DFT results

At the HSE06 level, ThHfO4 in P-4m2, tetragonal shows a net magnetic moment of 0.00 μB per atom.

According to r2SCAN+rVV10, Li(NH3)Cl in Cmc21, orthorhombic has a net magnetic moment of 0.00 μB per atom.

According to r2SCAN, CsCeTa2O7 in P4/mmm, tetragonal has a net magnetic moment of 0.09 μB per atom.

According to r2SCAN+U, RuVO2F6 in Pc, monoclinic has a net magnetic moment of 0.00 μB per atom.

At the r2SCAN+U level, CaCo2O4 in Cmcm, orthorhombic shows a net magnetic moment of 0.00 μB per atom.

At the r2SCAN level, TlZrSe2 in P63/mmc shows a net magnetic moment of 0.23 μB per atom.

According to r2SCAN, Pt4SbTe3Cl in R-3m, rhombohedral has a net magnetic moment of 0.00 μB per atom.

According to r2SCAN, K2S2O6 in P321, trigonal has a net magnetic moment of 0.00 μB per atom.

At the HSE06 level, YCuSe2 in P3m1, trigonal shows a net magnetic moment of 0.00 μB per atom.

At the PBE level, tetragonal RbO2 shows a net magnetic moment of 0.33 μB per atom.

According to r2SCAN0, LiMgF3 in R3c has a net magnetic moment of 0.00 μB per atom.

According to r2SCAN0, NaMgCl3 in R-3, rhombohedral has a net magnetic moment of 0.00 μB per atom.

At the HSE06 level, Cr2S3 in R-3c shows a net magnetic moment of 1.20 μB per atom.

According to PBE, Tl2TiO3 in Cmcm, orthorhombic has a net magnetic moment of 0.00 μB per atom.

According to r2SCAN+rVV10, CuHgO2 in P21/c, monoclinic has a net magnetic moment of 0.00 μB per atom.

According to PBE, elpasolite K2LiGaF6 has a net magnetic moment of 0.00 μB per atom.

At the r2SCAN+rVV10 level, V2TeO6 in C2/c, monoclinic shows a net magnetic moment of 0.22 μB per atom.

According to r2SCAN+U, CsU2O6 in Imma, orthorhombic has a net magnetic moment of 0.00 μB per atom.

According to r2SCAN, MgBe4O5 in I-4, tetragonal has a net magnetic moment of 0.00 μB per atom.

According to r2SCAN, Sc3OsAl3Si2 in P-62m, hexagonal has a net magnetic moment of 0.00 μB per atom.

According to r2SCAN+rVV10, CsBaZn2Sb4 in P4mm, tetragonal has a net magnetic moment of 0.00 μB per atom.

At the r2SCAN level, CaZrTeO6 in P312, trigonal shows a net magnetic moment of 0.00 μB per atom.

According to r2SCAN+D4, (HS2O7)(N2S3) in P-1, triclinic has a net magnetic moment of 0.00 μB per atom.

At the r2SCAN+D4 level, LiOH·H2O in Cmc21 shows a net magnetic moment of 0.00 μB per atom.